Q: What does LDA on r2SCAN geometries give for the triple Shockley stacking fault (5,3) on (0001) in SiC [P63mc] (4H polytype, Zhdanov numbers counted towards the Si face)?
A: The electron potential energy discontinuity at the fault, positive if higher on the cation-face side is -0.250 eV.

Q: What does PBEsol ΔSCF on r2SCAN geometries give for a Zn_Ge center in rutile GeO2 (charge -2, atom: Ge with 6 O at 1.81 to 1.93 Å, 2.8 Å from the defect) (remark: such values missed their lab check)?
A: The ΔBE(Ge 2p) vs. defect-free bulk is -0.90 eV.

Task: estimate the transition-state theory on HSE06-D3(BJ)//r2SCAN+rVV10 (no better than guessing on published processes) result for the initial uptake of (tert-butyl)phosphine with no inhibitor on bare Si(100), with buckled dimers (p(2×2)) versus amorphous Si3N4 with 4.3 NH2 and 4.3 NH per nm² (precursor at 10 Pa) (remark: r2SCAN+rVV10 missed its lab check on sticking probabilities; first steps on ideal surfaces, not a film's selectivity; one patch of a glass that a learned potential made; the limits are for a further step that takes 1 s or no time; the slab has a lower form; this approach missed its lab check on selectivity; uptake on bare Si may be too low).
Answer: lower-bound log10 uptake selectivity (rate on bare Si over rate on Si3N4) at 400 °C 13.7, lower-bound log10 uptake selectivity (rate on bare Si over rate on Si3N4) at 500 °C 10.6, lower-bound log10 uptake selectivity (rate on bare Si over rate on Si3N4) at 600 °C 8.3, upper bound on log₁₀[r_uptake(bare Si)/r_uptake(Si3N4)] at T = 400 °C 17.6, upper bound on log₁₀[r_uptake(bare Si)/r_uptake(Si3N4)] at T = 500 °C 16.3 and upper bound on log₁₀[r_uptake(bare Si)/r_uptake(Si3N4)] at T = 600 °C 15.0

Task: estimate the DD-r2SCAN result for an Os_Si center in low quartz (SiO2) (net spin 2 μB at charge -2 and 3 μB at charge -3) (remark: an unsure charge correction).
Answer: mass-weighted structural difference ΔQ = (Σ m_i ΔR_i²)^½ between charge states -2 and -3 4.20 amu^½ Å and ΔR_max between charge states -2 and -3 0.38 angstrom

Q: What does CCSD(T)//ωB97X-D3(BJ) give for the gas-phase ion-pair formation e⁻ + Ga(OMe)2 → Ga(OMe)⁺ + OCH3⁻ + e⁻ (remark: not checked against measurements)?
A: The 0 K thermochemical threshold energy is 9.15 eV.

Q: What does DD-PBE0 give for F on O's site in amorphous In-Ga-Zn oxide (In:Ga:Zn = 2:1:2) (remark: a learned potential made the glass; not checked against measurements; some sites trap no further electrons; some of its traps are shallow in r2SCAN, and may ionise in a larger cell)?
A: The SD of the (+1/-1) CTL over sites is 0.30 eV.

Q: What does LAK on r2SCAN geometries give for an O atom (bonded to 4 In; 3.82 Å from the defect) at an O vacancy (charge +2; the missing O was bonded to 3 In; nearest metals In at 2.2 Å, In at 2.4 Å, In at 2.6 Å, In at 3.2 Å and Zn at 3.3 Å) in a-InZnO (In:Zn = 2:1) (remark: such values missed their lab check; a learned potential made the glass)?
A: The ¹⁷O quadrupolar coupling constant C_Q is 1.80 MHz.

Task: estimate the DD-PBE0 on HSE06 geometries result for In on Si's site next to Zn on Si's site in diamond cubic Si [Fd-3m] (charge 0, spin 1/2, about Cs symmetry, nucleus: Si with 4 Si at 2.36 to 2.37 Å, 3.82 Å from the atom with the most spin, mean of 2 alike) (remark: the cell is far too small for this state).
Answer: integrated spin magnetization in the atom's Voronoi volume 0.015 electrons

Task: estimate the r2SCAN result for interstitial O2 in amorphous Ga-Zn-O (Ga:Zn = 1:5) (remark: a learned potential made the glass; not checked against measurements, and a related check on crystals missed).
Answer: standard deviation σ of the (0/-2) transition energy level over sites adjoining voids 0.18 eV, standard deviation σ of the (0/-1) transition energy level over sites adjoining voids 0.19 eV and standard deviation σ of the (-1/-2) transition energy level over sites adjoining voids 0.23 eV

Q: What does rev-vdW-DF2 give for an ordered monolayer of the phosphonic acid C11H23O3P (R-PO(OH)2 → RPO3H* + ½ H2, R = undec-10-enyl) on bare Mo(110) (4.09 molecules per nm², 2 per cell)?
A: The number of gauche defects in the chains is 0 per cell, the average number of bonds to the surface is 3 per molecule and the average distance from the adsorbate's O to the surface Mo atoms it is bonded to is 2.28 angstrom.

Q: What does ωB97M-V//PBE0-D3(BJ) give for the gas-phase reaction Ti(nBu)(NMe2)3 → Ti(NMe2)3 + nBu?
A: The BDE_298 is 249.1 kJ mol⁻¹, the reaction free energy at 298 K and 1 bar is 188 kJ mol⁻¹, the reaction free energy at 500 K and 1 bar is 146 kJ mol⁻¹ and the reaction free energy at 700 K and 1 bar is 105 kJ mol⁻¹.

Task: estimate the optB88-vdW//rev-vdW-DF2 result for the surface reaction Hf(NH2)Cl_ads → Hf(NH2)_ads + Cl_ads on HfN(100), Hf/N termination (remark: this method puts whole depositions too far uphill; the program warned about an electronic state).
Answer: Δ_rE for separately adsorbed species 0.98 eV

Q: What does HSE06 give for a P_i center in cubic InP [F-43m] (charge 0, spin 1/2, about Cs symmetry, nucleus: P with 4 In at 2.53 to 2.56 Å, 4.93 Å from the atom with the most spin, mean of 2 alike) (remark: the isotropic part lacks core polarization)?
A: The A_iso(³¹P) is 64.8 MHz and the ³¹P dipolar HFC A_dip (A∥ = A_iso + 2A_dip) is 9.21 MHz.

Q: What does RPBE on r2SCAN+rVV10 geometries give for one Na atom on suspended monolayer 1H-MoS2 where the two S atoms of one column are both exchanged for O (remark: not checked against measurements)?
A: The trans-sheet penetration energy barrier measured from the as-landed position is 7.22 eV.

Task: estimate the r2SCAN-D4//ωB97X-D3(BJ) result for gaseous AlEt (name: ethylaluminium) (remark: this method's mean absolute error is over its lab check's limit).
Answer: vertical IP 7.35 eV

Task: estimate the r2SCAN+rVV10 result for the reaction Ti(NMe2)4 → Ti(NMe2)3* + NMe2* (dissociative adsorption) on O(2×2)/Ru(0001) (θ = 0.25 ML, hcp hollow) (1.01 nm² cell) (remark: not checked against measurements).
Answer: reaction energy at the most stable site found, from separated reactants to product -3.49 eV

Q: What does transition-state theory on ωB97M(2)//PBE0-D3(BJ) give for the gas-phase reaction Sn(OtBu)4 + HF → SnF(OtBu)3 + tBuOH (remark: not checked against measurements; the reactants first form a complex; the barrier from the reactants' complex may be much higher)?
A: The log10 of the effective first-order rate constant in s⁻¹ for 100 Pa of coreactant at 200 °C is 4.5, the log10 of the effective first-order rate constant in s⁻¹ for 100 Pa of coreactant at 300 °C is 4.2 and the log10 of the effective first-order rate constant in s⁻¹ for 100 Pa of coreactant at 400 °C is 4.0.

Task: estimate the PBEsol+SOC + Boltzmann transport result for fluorite PtAl2(110) with a flat, clean surface (primitive surface cell) (remark: the same calculation in r2SCAN missed its lab check on pure metals).
Answer: diffusivity of surface scattering, 1 - p (0 if perfectly specular) 0.344, (ρ_film − ρ_0)·t/2 for a thick film with two identical surfaces, averaged over current directions 5.31 μΩ cm nm, thickness-normalised excess resistivity Δρ·d for one surface of a thick film, current in the [1-10] direction 3.94 μΩ cm nm, thickness-normalised excess resistivity Δρ·d for one surface of a thick film, current in the [001] direction 6.66 μΩ cm nm, diffuse fraction (1 − p) for the unrelaxed atomic positions, 0 for mirror-like reflection 0.280 and dρ/d(1/t) per surface in the thick-film limit for specularity parameter p = 0 15.44 μΩ cm nm

Task: estimate the LC-ωPBE-D3(BJ)/SMD//B3LYP-D4 result for the reaction in water from reactants SiF(NH2)2(NHSiH3) and H2SO4 to products SiH3(NH2) and SiF(NH2)2(OS(O)2(OH)) (undissociated molecules at 1 mol/L in pure water, no explicit solvent) (remark: checked against only a few measurements).
Answer: Gibbs free energy of reaction at 25 °C -81.3 kJ mol⁻¹

Q: What does HISS give for near-interface oxygen vacancy in a-HfO2/a-In2O3 (1.6 Å into the amorphous In2O3 from interface 2, total charge +1, reaction: H in the O vacancy → the vacancy + H on a nearby anion) (remark: one path at one site in one model; an end point may not be fully relaxed; not checked against measurements)?
A: The activation energy of the forward reaction is 0.99 eV.

Task: estimate the r2SCAN-D4/SMD//B3LYP-D4 result for the aqueous cleavage of the Si-H bond of Si(OSiH3)3-H (a cluster model of silicon's native oxide) by water (helped by HF) (3 further explicit waters, etchant at 1 mol/L, associative path) (remark: this method missed its lab check).
Answer: overall free-energy barrier ΔG‡ (25 °C, largest climb from the reactants or any earlier minimum) 95.0 kJ mol⁻¹ and common logarithm of the transition-state theory (TST) rate per bond per second in 1 molar etchant at 25 °C -3.8

Q: What does PBEsol on r2SCAN geometries give for Pd substituting for Nb at the (112) coherent twin boundary in Nb [Im-3m] (after sliding sideways from the ideal structure) (remark: not checked against measurements)?
A: The segregation energy at the site closest to the fault plane (negative = bound) is 0.001 eV.

Q: What does r2SCAN give for In segregated to the coincidence interface between Mo(001) and TiN(001) (substituting on the most open Mo site, one solute atom per 0.79 nm², matched at 8:9 surface cells, rotated by 45°, TiN strained by -0.7% and -0.7%) (remark: not checked against measurements; an idealized interface, with no sites tried inside the TiN)?
A: The solute segregation energy, referenced to a substitutional site in bulk Mo (negative values favour segregation) is -0.40 eV.

Task: estimate the ωB97M-V//ωB97X-D3(BJ) result for gaseous HOB(OH)B(O)OH (remark: not checked against measurements).
Answer: ionization energy (adiabatic, cation rearranged) 4.85 eV